r2SCAN+rVV10 gives a free-standing (010) film of 6 cation layers cut from monoclinic (P21/c) ZrO2 (with 2 × (O replaced by NH) on each face per 27 Å² cell) (remark: not checked against measurements) a surface stress along the cell's 5.13 Å edge (positive if tensile) of -1.47 N/m, a surface stress perpendicular to the cell's 5.13 Å edge (positive if tensile) of 1.90 N/m and a magnitude of the shear surface stress along the cell's 5.13 Å edge of 1.26 N/m.